[DFT-LDA] monolayer of SnS-type GeS containing an uncharged 180° domain wall, at -2% strain along the armchair axis with the other axis held, started on a row with an upper metal, two walls per 6 cells (remark: not checked against measurements; the wall may be at a saddle, and functionals differ widely): domain wall energy (negative if stripe domains are favored) = 34.92 meV/Å, maximum polar displacement within a domain as a fraction of the single-domain value = 0.42
[r²SCAN+rVV10] uncharged 180° domain wall in an NbOI2-type monolayer of NbOClI (Cl and I on alternate bridges, with the metals paired across Cl), started within a pair of chains, two walls per 2 cells (remark: not checked against measurements; the wall may be at a saddle, and functionals differ widely): domain wall energy (negative if stripe domains are favored) = 0.95 meV/Å, maximum polar displacement within a domain as a fraction of the single-domain value = 0.94